Simulation summary

We ran DFT-r2SCAN on ordered Zn-for-Ru substitution (1 per 16 Ru sites) in Ru (P63/mmc) (neutral Ru15Zn cell of symmetry P-6m2, in tension along [0001], other stresses relaxed) (remark: run without spin, though a magnetic state lies lower at the highest stress) and found that its distance between the Ru-Ru neighbours that the load stretches most (at 0% tensile strain) is 2.640 Å, its distance between the Ru-Ru neighbours that the load stretches most (at 1% tensile strain) is 2.656 Å, its distance between the Ru-Ru neighbours that the load stretches most (at 2.5% tensile strain) is 2.682 Å, its distance between the Ru-Ru neighbours that the load stretches most (at 5% tensile strain) is 2.731 Å, its distance between the Ru-Ru neighbours that the load stretches most (at 7.5% tensile strain) is 2.807 Å and its distance between the Ru-Ru neighbours that the load stretches most (at 10% tensile strain) is 2.921 Å.